Simulation summary

SrSb2O4 (space group C2/m, No. 12), hole-type charge carriers by r2SCAN + spin-orbit coupling → Seebeck coefficient S at room temperature and doping concentration 1e+18 cm⁻³ 598 μV K⁻¹, Seebeck coefficient S at room temperature and doping concentration 1e+19 cm⁻³ 400 μV K⁻¹, Seebeck coefficient S at room temperature and doping concentration 1e+20 cm⁻³ 207 μV K⁻¹, Seebeck coefficient S at room temperature and doping concentration 1e+21 cm⁻³ 72 μV K⁻¹
SrBiO2Cl (space group Cmcm), holes by HSE06 + spin-orbit coupling → peak relaxation-time-normalized power factor at room temperature 13 ×10¹⁰ W/(m K² s), peak relaxation-time-normalized power factor at 600 K 22 ×10¹⁰ W/(m K² s), peak relaxation-time-normalized power factor at 900 K 29 ×10¹⁰ W/(m K² s)